Calculated properties

interstitial H near the Si(111)/SiO2 interface (0.1 Å into the amorphous SiO2 from interface 2, bonded to 2 Si at charge +1, bonded to 1 Si at charge -1) was studied in HISS (remark: one site in one model; the same calculation in HSE06 missed its lab check), where its defect level (+1/-1) above EV of silicon equals 1.14 eV.